Computed values

* monoclinic MgAl2SeS3 (Cm): HSE06 bulk modulus 44 GPa
* rhombohedral Rb2K2HgP2 (R-3m), S at the P position (S_P), 1 out of 8: r²SCAN+D3(BJ) substitutional energy -0.81 eV
* TiO2 (Pnma), (001) surface, 18.1 Å film: r2SCAN electron affinity (EA) 3.85 eV; vs measured: TiO2 (phase not stated): electron affinity = 4.1 eV (from conduction band minimum versus vacuum)
* tetragonal YTi3Pd12 (P4/mmm), neutral Pd vacancy (V_Pd) (site 2 of 5), periodic cell with 32 atoms: r2SCAN mean radial displacement of the defect's first coordination shell (positive outward) -0.050 Å, largest displacement magnitude among host-lattice atoms 0.083 Å
* hexagonal Ta2S3 (P6322), Hf at the Ta position (Hf_Ta) (site 1 of 3), 1 out of 24: HSE06 (remark: doubtful: it includes the strain energy of another functional's geometry) substitutional energy -1.04 eV
* TiV3C2P2 (P3m1), As substituting for P (next to 3 Ti and 3 V), 1 in 8: TM (remark: doubtful: it includes the strain energy of another functional's geometry) substitutional energy 0.56 eV
* β-tungsten, substitutional Al impurity (Al_W) (12-fold site), 1 out of 32: r²SCAN+SOC average DOS within approximately ±0.4 eV of the Fermi level 0.423 states/eV per atom
* trigonal ordered Zr0.5Ti0.5NbN2(11-20) surface (P3m1), thickness t = 4.5 Å: MS-B86bl (remark: doubtful: it includes the strain energy of another functional's geometry) E_surf 2.40 J m-2
* tetragonal Mn8Al7As (I4/mmm), near configuration: PBEsol average DOS within approximately ±0.4 eV of the Fermi level 0.955 states/eV per atom, degree of spin polarisation around EF -74.49 %, net spin magnetisation per cell 24.92 Bohr magnetons, highest spin magnetic moment among all atomic sites 1.857 Bohr magnetons
* tetragonal ordered Mg0.5Zn0.5S(110) surface (I-42d), thickness t = 5.9 Å: BLYP (remark: doubtful: it includes the strain energy of another functional's geometry) E_surf 0.48 J m-2
* RhPt8Pd2 (C2/m), (100) surface, 6.8 Å film: HSE12s computed bandgap 0.00 eV
* monoclinic Ca2LaYGa4Ge4 (C2/m): MACE-MPA-0 (machine-learned potential) bulk modulus 57 GPa